| Formula | System | Functional | Remark | Shortest bond from adsorbate C to surface Ru [Å] | Shortest bond from adsorbate W to surface Ru [Å] | Shortest bond from adsorbate N to surface Ru [Å] | Shortest bond from adsorbate H to surface Ru [Å] | Largest change in W-N bond length on adsorption [Å] | Largest change in C-N bond length on adsorption [Å] |
|---|---|---|---|---|---|---|---|---|---|
| W(NtBu)2(NMe2)2 adsorbed on bare Ru(0001) | coverage 0.63 per nm², intact | r²SCAN+rVV10 | partly dissociated, with a bond stretched by over 18%; at best metastable, as a reacted form is lower in r2SCAN+rVV10 | 2.59 | 2.35 | 2.06 | 1.93 | 0.400 | 0.066 |